Q: What does PBE0 give for the F$_{O}$–Al$_{Sc}$ pair in cubic Sc$_2$O$_3$?
A: The (+1/0) level relative to the valence band maximum is 5.74 eV and the (0/-1) level relative to the valence band maximum is 5.79 eV.

Task: estimate the r²SCAN+rVV10 result for trigonal Nb$_3$TeI$_3$Cl$_4$ (P3m1, #156).
Answer: electrostatic potential step across the monolayer 0.15 eV, geometric thickness of one layer (without vdW radii) 3.66 angstrom, layer strain upon isolation from the bulk 0.2 %, layer-to-layer distance in the crystal 6.60 angstrom and distance of closest approach between atoms of different layers 3.61 angstrom

Q: What does r²SCAN+rVV10 give for the (010) facet of monoclinic Zn$_3$TeSe$_2$ (Cc, #9) (outermost layer ZnTeSe, subsurface Zn)?
A: The surface energy is 0.48 J/m2.

Q: What does r2SCAN give for the (11$\bar{1}$) facet of monoclinic Sr$_5$Mn$_2$N$_6$ (C2/c, #15) (outermost layer Sr (out of SrN), subsurface N (out of SrN) and Sr)?
A: The outward relaxation of surface Sr atoms relative to the slab center is 0.07 angstrom.